Calculated properties

Li3Ag in Fm-3m, neutral Ag monovacancy (VAg), 32-atom cell, Ag-rich growth conditions
functional: LAK
remark: doubtful: it includes the strain energy of another functional's geometry
ΔEf: 0.67 eV